Simulation summary

compound  symmetry  system  theory  work function [eV]
ordered ZrIn₀.₅Al₀.₅(100) slab  I4/mmm  6.5-Å-thick slab  r2SCAN meta-GGA  3.85